Calculated properties

Crystal  Symmetry  Case  Functional  Remark  Result  measured
monoclinic ordered Ge1.5Si1.5N4  Pm, No. 6  -1% biaxial strain in the (100) plane  PBEsol  -  mean electron effective mass 0.39 m_e  -
Cd5ZnS6  P3m1  +1% biaxial strain in the (0001) plane, other dimensions held  CHGNet 0.3.0 (machine-learned potential)  -  energy relative to the unstrained cell 1.601 meV/atom; mean in-plane stress, positive in tension 0.991 GPa  -
orthorhombic ZrSnGe2S8  Pmm2, No. 25  -  PBE+D3(BJ)  -  formation energy -0.56 eV/atom  -
orthorhombic Ni2CoFeB2  Fmm2, No. 42  +2.25% shear strain between [100] and [010]  LDA  -  net magnetic moment 0.57 μB/atom  -
monoclinic ordered NbAs0.5P0.5  Pc, No. 7  -1.5% biaxial strain in the (001) plane  MACE-MPA-0 (machine-learned potential)  -  volume 16.2 Å³/atom  -
tetragonal lithium manganese phosphate  I-4, No. 82  -  PW91  -  net magnetic moment 0.71 μB/atom  -
monoclinic Zn2CdMgTe4  Cm, No. 8  -1.5% biaxial strain in the (001) plane  r2SCAN  -  volume 30.9 Å³/atom  -
calcite-type strontium carbonate  -  -3% uniaxial strain along [1-100]  r2SCAN  -  mean electron effective mass 0.70 m_e  -
TiSnS  P3m1  -  PBE  -  formation energy -0.67 eV/atom  -
tetragonal ordered Ni3Ga0.5Al0.5  P4/mmm, No. 123  +1% biaxial strain in the (001) plane  PBEsol  -  net magnetic moment 0.18 μB/atom  -
cubic Laves phase lanthanum dialuminide  -  at 6 GPa  revPBE  -  density of states within about 0.2 eV of the Fermi level 0.575 states/eV per atom  -
cubic Al3Te4  Fd-3m, No. 227  on the lattice of In3Te4  PET-MAD-S 1.6 (machine-learned potential)  -  lowest optical phonon at the zone centre (negative if imaginary) 61.86 cm⁻¹  -
tetragonal Al2GaP3  I-4m2, No. 119  -  PET-MAD-S 1.6 (machine-learned potential)  -  shear modulus (Hill average) 47.91 GPa; Young's modulus (Hill average) 119.7 GPa; elastic constant C11 152.7 GPa; elastic constant C12 27.35 GPa; elastic constant C13 58.22 GPa; elastic constant C33 122.6 GPa  -
Na3F2Cl  Immm  Imm2 order  PET-MAD-S 1.6 (machine-learned potential)  -  energy relative to the Immm order 0.000 meV/atom  -
rhombohedral Hf7CN6  R-3m, No. 166  +2% biaxial strain in the (0001) plane  r2SCAN  -  strain normal to the (0001) plane -1.508 %  -
monoclinic Bi3SbSe3Te3  Pm, No. 6  -  r2SCAN+rVV10  -  volume 31.4 Å³/atom  -
orthorhombic ReMo3S8  Pmm2, No. 25  -  optB88-vdW  doubtful: it includes the strain energy of another functional's geometry  formation energy -0.95 eV/atom  -
orthorhombic Al3P2As  Imm2, No. 44  -  r2SCAN  -  energy relative to the Pmn21 order -0.922 meV/atom  -
rhombohedral AuLi4F5  R-3m, No. 166  on the lattice of Li4AgF5  PBE  -  mean distance to the nearest neighbour 2.078 Å; mean distance from the Au site to its 6 nearest neighbours 2.603 Å  -
Na2CoFeO4  P-3m1  -  PBEsol  doubtful: it includes the strain energy of another functional's geometry  formation energy -1.51 eV/atom  -
trigonal TiSi5C6  P3m1, No. 156  -  HSE06  -  calculated band gap 1.76 eV  -
WMoS3Se  -  sheet, +1.6% uniaxial strain in its plane, at right angles to a shortest lattice vector, other dimensions held  PBEsol  doubtful  ionization energy 5.89 eV  -
siderite (iron carbonate)  R-3c, No. 167  -0.8% biaxial strain in the (0001) plane  LAK  -  net magnetic moment 0.80 μB/atom  -
TiHfSe2Te2  -  two-dimensional structure  r2SCAN  doubtful  density of states within about 0.2 eV of the Fermi level 0.216 states/eV per atom  -
cubic yttrium trihydride  -  +2.4% biaxial strain in the (001) plane, other dimensions held  PBEsol  -  mean distance to the nearest neighbour 2.244 Å; shortest distance from H to its first shell of neighbours 2.244 Å; longest distance from H to its first shell of neighbours 2.244 Å  -
RbNiF3  Pm-3m  -  PBE  doubtful: it includes the strain energy of another functional's geometry  formation energy -2.13 eV/atom  -
Mg2Pb  Fm-3m  at 8 GPa  r2SCAN  -  lattice constant a 6.512 Å; density 6.153 g/cm³; mean distance to the nearest neighbour 2.820 Å; shortest distance from Mg to its first shell of neighbours 2.820 Å; longest distance from Mg to its first shell of neighbours 2.820 Å; change in volume -13.06 %  Mg2Pb (Fm-3m) at ambient pressure: a = 6.836 Å (300 K); Mg2Pb (antifluorite, Fm-3m) at ambient pressure: density = 5.1 g/cm³
orthorhombic CdSSe4  Pmn21, No. 31  -0.8% uniaxial strain along [100]  r2SCAN+D3(BJ)  -  hole mass (harmonic mean over directions) 0.537 m_e; energy relative to the unstrained cell 0.360 meV/atom; uniaxial stress, positive in tension -0.395 GPa  -
rhombohedral Mg2GeSiO6  R3, No. 146  -  GW (G0W0@PBE)  -  calculated band gap 7.38 eV  -
rhombohedral AuRbC2N2  R-3, No. 148  -1.6% biaxial strain in the (0001) plane  revPBE  -  energy relative to the unstrained cell 0.403 meV/atom; mean in-plane stress, positive in tension -0.146 GPa  -
orthorhombic InAgAsCl  I212121, No. 24  -2% biaxial strain in the (001) plane  r2SCAN+D3(BJ)  -  calculated smallest direct gap 0.632 eV  -
monoclinic CrCsP2Se7  C2, No. 5  +0.5% uniaxial strain along [100]  PBE  -  largest spin moment on one atom 2.845 μB; energy relative to the unstrained cell 0.101 meV/atom; uniaxial stress, positive in tension 0.216 GPa  -